Computed values

PBE run on rhombohedral Al₂InYO₆ (R32) finished: CBM effective mass = 0.34 mₑ